Computed values

We ran DFT (PBEsol) on Ag2Ga2SeTe3 in Fmm2, No. 42 and found that its formation energy is -0.08 eV per atom. We ran DFT (PBE) on CrFeP2Pd2 in P-62m, No. 189 (at the lattice parameters of CrFeNi2P2) and found that its mean distance to the nearest neighbour is 2.242 Å and its mean distance from the Pd site to its 12 nearest neighbours is 2.520 Å.